PBEsol on HSE06 geometries gives a pair made of a substitutional nitrogen impurity at the oxygen site and an indium vacancy in cubic In₂O₃ (charge 0, spin 1, on the In site with 6 O at a mean 2.19 Å, about C1 symmetry, nucleus: In with 5 O at 2.13 to 2.17 Å and 1 N at 2.50 Å, 2.5 Å from the atom with the most spin) a C_Q(¹¹⁵In) of 183 MHz and an atomic spin population (Voronoi partitioning) of 0.038 electrons.
hybrid DFT (HSE06) gives a pair made of a substitutional tungsten impurity at the indium site and an indium vacancy in monoclinic InGaZnO₄ (space group P2/m, #10) (Ga and Zn ordered in rows, charge -1, spin 1/2, on the In site with 6 O at a mean 2.19 Å and the In site with 6 O at a mean 2.19 Å, about C1 symmetry, nucleus: In with 6 O at 2.15 to 2.25 Å, 3.35 Å from the atom with the most spin) (remark: sensitive to the k-mesh) a C_Q(¹¹⁵In) of 153 MHz, a η_Q of 0.40, an atomic spin population (Voronoi partitioning) of 0.015 electrons, a s contribution to the site's PAW-sphere spin magnetisation of 0.013 electrons, a PAW-sphere p spin population of the atom of 0.004 electrons and an integrated d spin density inside the atomic PAW sphere of 0.001 electrons.